First-principles data

| Compound | Space group | System | Method | Remark | Result |
|---|---|---|---|---|---|
| tetragonal Sc<sub>3</sub>CoPd<sub>2</sub> | P4/mmm | - | PBEsol | - | density of states within about 0.4 eV of the Fermi level 0.647 states/eV per atom; spin polarisation near the Fermi level 1.99 %; largest spin moment on one atom 0.617 μB |
| hexagonal MgYZn<sub>4</sub> | P6/mmm | - | PBEsol | - | density of states within about 0.4 eV of the Fermi level 0.456 states/eV per atom |
| L12 TiPd<sub>3</sub> | Pm-3m | Si<sub>Pd</sub>, 1 in 24 | LDA | - | density of states within about 0.4 eV of the Fermi level 1.103 states/eV per atom |
| rhombohedral SrSc<sub>2</sub>FeO<sub>6</sub> | R-3 | - | r²SCAN | - | density of states within about 0.4 eV of the Fermi level 0.276 states/eV per atom; spin polarisation near the Fermi level 99.75 %; largest spin moment on one atom 3.425 μB |
| ZrBi | P213 | neutral N interstitial, 32-atom cell | BEEF-vdW | - | density of states within about 0.4 eV of the Fermi level 0.509 states/eV per atom |
| MgY3Ag4 | P4/mmm | - | BEEF-vdW | - | density of states within about 0.4 eV of the Fermi level 0.797 states/eV per atom |
| Ti3AlN | Cmcm | - | LDA | - | density of states within about 0.4 eV of the Fermi level 0.683 states/eV per atom |
| vanadium aluminum carbide MAX phase | P6<sub>3</sub>/mmc | Ti<sub>V</sub>, 1 in 16 | r²SCAN | - | density of states within about 0.4 eV of the Fermi level 0.514 states/eV per atom |
| TiHfCN | P4mm | - | r²SCAN | - | density of states within about 0.4 eV of the Fermi level 0.278 states/eV per atom |
| Ta5NbC6 | P-3m1 | - | r2SCAN+SOC | - | density of states within about 0.4 eV of the Fermi level 0.290 states/eV per atom |
| monoclinic PtPdSi | Pm | As<sub>Si</sub> (site 3 of 3), 1 in 12 | r²SCAN | - | density of states within about 0.4 eV of the Fermi level 0.176 states/eV per atom |
| alpha-diplatinum silicide | - | Hf<sub>Pt</sub>, 1 in 16 | r2SCAN+SOC | - | density of states within about 0.4 eV of the Fermi level 0.391 states/eV per atom |
| triclinic Yb<sub>9</sub>Si<sub>13</sub>Ge<sub>2</sub> | P1 | close pair | r²SCAN | doubtful | density of states within about 0.4 eV of the Fermi level 4.099 states/eV per atom; interaction energy of the pair (negative for attraction) -0.290 eV |
| tetragonal Zr<sub>2</sub>Pd<sub>9</sub>Al | P4/mmm | Sc<sub>Zr</sub>, 1 in 4 | r²SCAN | - | density of states within about 0.4 eV of the Fermi level 0.412 states/eV per atom |
| cubic NbVW<sub>2</sub> | F-43m | Vac<sub>V</sub> (q = 0), 32-atom cell | LAK | - | density of states within about 0.4 eV of the Fermi level 0.803 states/eV per atom |
| tetragonal UPS | P4/nmm | Sb<sub>S</sub>, 25% Sb | PBEsol+SOC | doubtful | density of states within about 0.4 eV of the Fermi level 1.508 states/eV per atom; net spin moment of the cell 5.033 μB; largest spin moment on one atom 1.542 μB; largest orbital moment on one atom, in size 2.109 μB |